Computed values

r²SCAN+rVV10 predicts that the reaction H(surface) + HF(g) → F(surface) + H2(g) on F-exchanged Ge(100)-(2×1):H (one H per dimer atom) with 3.1 H per nm² converted to F (1.28 nm^2 surface supercell) (remark: this method missed its lab check on metals) has an average reaction energy from zero to this coverage of -0.36 eV and a mean ΔE_rxn from 1.6 nm⁻² up to this coverage of -0.34 eV.